Computed values

Calculations on Cs4BaCaCl4IBr3 (Amm2) with GGA-PBEsol yield a m_e* of 0.37 m0.
With HSE, we obtain for neutral interstitial Si (Si(i)) in SnSi9 (I-4, tetragonal) (30-atom cell) a computed width of the largest electronic gap close to E_F of 0.948 eV and a maximum local spin moment of 0.000 Bohr magnetons.